DFT results

Compound	System	Functional	Remark	Adsorption energy of the intact molecule, negative when bound [eV]
bare Cu(111)	TiI4 adsorbed on a full inhibitor layer of butanethiol (bound by BuSH → C4H9S* + ½ H2; 6.1 per nm²), less one molecule per cell,, 1.48 nm² cell	r2SCAN+rVV10	not checked against measurements	-0.94
amorphous Al2O3 surface with an OH density of 7.2 nm⁻²	MoO2Cl2 adsorbed on a full inhibitor layer of (dimethylamino)dimethyl(octyl)silane (bound by SiMe2(nOct)(NMe2) + H* → SiC10H23* + C2H7N; 2.7 per nm²), cell footprint 1.11 nm²	ωB97M-V//r2SCAN+rVV10	not checked against measurements; one patch of a glass that a learned potential made; the slab has a lower form	-0.66
amorphous HfO2 surface with an OH density of 6.7 nm⁻²	HfCl4 adsorbed on a full inhibitor layer of hexafluoroacetylacetone (enol) (bound by Hhfac + OH* → C5HO2F6* + H2O; 2.5 per nm²), less one molecule per cell,, cell footprint 1.19 nm²	rev-vdW-DF2//r2SCAN+rVV10	not checked against measurements; includes a rearrangement of the surface; one patch of a glass that a learned potential made; the reference layer relaxed to a lower form	-1.07
O-terminated TiN(111) with 1 ML O on the sites of the next N layer and H on 1/3 of the O atoms	bis(acetylacetonato)dioxomolybdenum adsorbed, cell footprint 1.62 nm²	r2SCAN+rVV10	not checked against measurements; includes a rearrangement of the surface	-1.76
W(110)-(2×1)-O (0.5 ML, threefold hollow sites)	MoO2Cl2 adsorbed, cell footprint 1.13 nm²	rev-vdW-DF2//r2SCAN+rVV10	not checked against measurements; a bond of the adsorbed molecule is much longer than in the gas	-2.07
clean Co(0001)	tetrakis(dimethylamido)hafnium adsorbed on a full inhibitor layer of butylphosphonic acid (bound by BuPO3H2 → PC4H10O3* + ½ H2; 5.4 per nm²), cell footprint 1.47 nm²	rev-vdW-DF2//r2SCAN+rVV10	not checked against measurements	-0.51
α-cristobalite SiO2(101) surface with 4.9 NH2 groups per nm²	MoOCl4 adsorbed, cell footprint 1.63 nm²	rev-vdW-DF2//r2SCAN+rVV10	not checked against measurements; the slab has a lower form; the surface is metastable, as it has a lower form	-1.08
clean Mo(110)	tris(tert-butoxy)(hydroxy)silane adsorbed on a full inhibitor layer of butanethiol (bound by BuSH → C4H9S* + ½ H2; 5.9 per nm²), cell footprint 1.54 nm²	rev-vdW-DF2//r2SCAN+rVV10	not checked against measurements	-0.56
ZnO(0001) (wurtzite, hydroxylated, bridging OH 5.6/nm²)	tricarbonyl(trimethylenemethane)ruthenium adsorbed, cell footprint 1.08 nm²	optB88-vdW//r2SCAN+rVV10	not checked against measurements; a lower, reacted state exists; includes a rearrangement of the surface; the polar slab has an unscreened field	-0.68
Si(110), with one H on each top Si atom	tricarbonyl(trimethylenemethane)ruthenium adsorbed, 1.25 nm² cell	HSE06-D3(BJ)//r2SCAN+rVV10	not checked against measurements	-0.45
model Ru native oxide: disordered RuO2 overlayer on Ru(0001), 3.8 OH per nm²	H2O adsorbed on a full inhibitor layer of acetic acid (bound by AcOH + OH* → C2H3O2* + H2O; 3.8 per nm²), cell footprint 1.57 nm²	rev-vdW-DF2//r2SCAN+rVV10	r2SCAN+rVV10 missed its lab check on layers' densities and losses; its electronic state is in doubt; one patch of a glass that a learned potential made	-1.12
clean Ru(0001)	tris(acetylacetonato)rhodium adsorbed on a full inhibitor layer of (dimethylamino)trimethylsilane (bound by SiMe3(NMe2) → SiC5H14N* + ½ H2; 1.9 per nm²), cell footprint 1.57 nm²	optB88-vdW//r2SCAN+rVV10	not checked against measurements	-1.12
amorphous Si3N4 with 4.3 NH2 and 4.3 NH per nm²	(cyclopentadienyl)tris(dimethylamido)hafnium adsorbed on a full inhibitor layer of octylphosphonic acid (bound by OctPO3H2 + NH2* → PC8H18O3* + NH3; 4.3 per nm²), less one molecule per cell,, 1.16 nm² cell	ωB97M-V//r2SCAN+rVV10	not checked against measurements; one patch of a glass that a learned potential made; the reference layer relaxed to a lower form; the slab has a lower form	-0.85